{"formula": "MgSiO3", "sg": "Pmma", "case": "(001) surface", "xc": "r²SCAN", "ionization potential (IP) [eV]": 8.13}
{"formula": "BaPdSe2", "sg": "Cmcm", "case": "(110) surface plane", "xc": "r²SCAN", "ionization potential (IP) [eV]": 3.66}
{"formula": "BaCaH4", "sg": "P-1", "case": "(100) surface", "xc": "r²SCAN", "ionization potential (IP) [eV]": 4.80}
{"formula": "HgMoO4", "sg": "C2/c", "case": "(111) surface plane", "xc": "r²SCAN", "ionization potential (IP) [eV]": 7.69}
{"formula": "BeSe2Zn", "sg": "Pna21", "case": "(010) surface plane", "xc": "r²SCAN", "ionization potential (IP) [eV]": 6.11}
{"formula": "MgZn3O4", "sg": "Cmcm", "case": "(110) surface", "xc": "r²SCAN", "ionization potential (IP) [eV]": 6.02}
{"formula": "Bi2Te3", "sg": "P-3c1", "case": "(0001) surface", "xc": "r2SCAN+D4", "ionization potential (IP) [eV]": 5.46, "lab value": "Bi2Te3 (R-3m): ionisation energy = 5.3 eV (photoemission threshold)"}
{"formula": "AgO12Pb4V3", "sg": "P-3", "case": "(0001) surface plane", "xc": "r²SCAN", "ionization potential (IP) [eV]": 6.20}
{"formula": "Na2Cu(SO4)2", "sg": "C2/m", "case": "(001) surface", "xc": "r2SCAN+U", "ionization potential (IP) [eV]": 7.58}
{"formula": "AgAs2In3S2", "sg": "P-4m2", "case": "(001) surface plane", "xc": "r2SCAN+rVV10", "ionization potential (IP) [eV]": 5.92}
{"formula": "Ag2Ga2STe3", "sg": "C2", "case": "(101) surface plane", "xc": "r2SCAN+rVV10", "ionization potential (IP) [eV]": 5.34}
{"formula": "Y2C3Te", "sg": "C2/m", "case": "(11-2) surface", "xc": "r2SCAN+rVV10", "ionization potential (IP) [eV]": 4.54}
{"formula": "Tl2WO6", "sg": "P2/c", "case": "(013) surface", "xc": "r²SCAN", "ionization potential (IP) [eV]": 7.21}
{"formula": "Ba2HfZrN4", "sg": "Pmma", "case": "(001) surface", "xc": "r²SCAN", "ionization potential (IP) [eV]": 2.09}
{"formula": "BiCu2O4", "sg": "I41/a", "case": "(211) surface plane", "xc": "r2SCAN+U+rVV10", "ionization potential (IP) [eV]": 5.68}
{"formula": "Y4ScN5", "sg": "C2/m", "case": "(31-2) surface", "xc": "r2SCAN+rVV10", "ionization potential (IP) [eV]": 3.39}
{"formula": "Al2CsSbTe2", "sg": "P-4m2", "case": "(001) surface plane", "xc": "r2SCAN+rVV10", "ionization potential (IP) [eV]": 1.76}
{"formula": "KGaSe2", "sg": "C2/c", "case": "(001) surface", "xc": "r2SCAN+rVV10", "ionization potential (IP) [eV]": 5.21}
{"formula": "Cu2KNaSTe", "sg": "Pmmn", "case": "(001) surface plane", "xc": "r²SCAN", "ionization potential (IP) [eV]": 3.84}
{"formula": "β-GeSe2", "sg": "P21/c", "case": "(001) surface", "xc": "r2SCAN+rVV10", "ionization potential (IP) [eV]": 6.04}
{"formula": "ordered Sn0.5Si0.5O2", "sg": "Cmcm", "case": "(112) surface plane", "xc": "PBEsol", "ionization potential (IP) [eV]": 7.37}
{"formula": "InPF6", "sg": "R-3", "case": "(11-20) surface", "xc": "r²SCAN", "ionization potential (IP) [eV]": 7.79}
{"formula": "BaCd2O3", "sg": "Immm", "case": "(010) surface plane", "xc": "r²SCAN", "ionization potential (IP) [eV]": 4.55}
{"formula": "Al2MgO4", "sg": "I41/amd", "case": "(001) surface plane", "xc": "r²SCAN", "ionization potential (IP) [eV]": 5.56}
{"formula": "O4PRh", "sg": "Pnma", "case": "(010) surface plane", "xc": "r²SCAN", "ionization potential (IP) [eV]": 7.02}
{"formula": "FLa2NSe", "sg": "P21/m", "case": "(100) surface plane", "xc": "r²SCAN", "ionization potential (IP) [eV]": 4.39}
{"formula": "Hf2N2Po", "sg": "C2/c", "case": "(100) surface plane", "xc": "r²SCAN", "ionization potential (IP) [eV]": 5.35}
{"formula": "BiIrSe", "sg": "P213", "case": "(210) surface plane", "xc": "r²SCAN", "ionization potential (IP) [eV]": 4.66}
{"formula": "Al2O6Te", "sg": "Pnma", "case": "(101) surface plane", "xc": "r²SCAN", "ionization potential (IP) [eV]": 8.03}
{"formula": "Be2CaMg4N6Sr2", "sg": "Cm", "case": "(010) surface plane", "xc": "r²SCAN", "ionization potential (IP) [eV]": 3.56}
{"formula": "B2O4Ra", "sg": "R-3", "case": "(01-15) surface plane", "xc": "r2SCAN+rVV10", "ionization potential (IP) [eV]": 5.24}
{"formula": "Tl2SnAs2O6", "sg": "P-3m1", "case": "(0001) surface", "xc": "r2SCAN+rVV10", "ionization potential (IP) [eV]": 5.34}